Q: What does DFT-r2SCAN give for Ga4NiFeSc2 in Amm2?
A: The shear modulus G is 57.4 GPa, the modulus of elasticity in tension is 147 GPa, the Poisson's ratio (μ) is 0.28, the ρ is 6.40 g cm⁻³, the incompressibility K is 110 GPa and the elastic anisotropy (universal index) is 0.72.

Q: What does DFT-r2SCAN give for Rh9Zr2Sc in P4/mmm?
A: The spectral width of the hyperbolic regime is 0.00 eV and the absorptive part ε_2 of the interband dielectric function averaged from 800 to 2500 nm is 49.

Q: What does r2SCAN+rVV10 give for AgTlSbTe3 in P2_1/m?
A: The average volume per atom is 31 Å³/atom.

Q: What does r2SCAN+U give for WTiCoO6 in P-31c?
A: The effective mass of electrons is 3.70 mₑ.

Task: estimate the r2SCAN+rVV10 result for EuRbBr3 in I4/mcm.
Answer: electric field gradient (EFG) V_zz at rubidium nuclei -3.36 ×10²¹ V/m², asymmetry parameter of the electric field gradient at Rb 0.00, magnitude of the Rb quadrupole coupling constant 10.9 MHz, highest Rb NQR frequency 5.43 MHz, electric field gradient (EFG) V_zz at europium nuclei 1.62 ×10²¹ V/m² and asymmetry parameter of the electric field gradient at Eu 0.00

Task: estimate the DFT-r2SCAN result for GaInZn4 in F-43m.
Answer: average volume of zinc atoms by Bader partitioning 15.4 Å³, average volume of indium atoms by Bader partitioning 21.3 Å³ and average volume of gallium atoms by Bader partitioning 19.5 Å³

Q: What does r2SCAN+rVV10 give for C10H12CuN2O8S2 in P2_1/c?
A: The nitrogen 2p occupation number per atom is 3.6, the normalized first moment of the occupied N 2p projected density of states about the VBM is -5.10 eV, the hydrogen 1s occupation number per atom is 0.6, the normalized first moment of the occupied H 1s projected density of states about the VBM is -6.50 eV, the copper 3d occupation number per atom is 9.3 and the normalized first moment of the occupied Cu 3d projected density of states about the VBM is -1.85 eV.

Task: estimate the DFT-r2SCAN result for U2CrLi3S6 in P-1.
Answer: convex hull distance ΔE_hull 60 meV per atom, cohesion energy 4.63 eV/atom, ρ 5.14 g cm⁻³ and SOC-corrected formation energy -1.555 eV/atom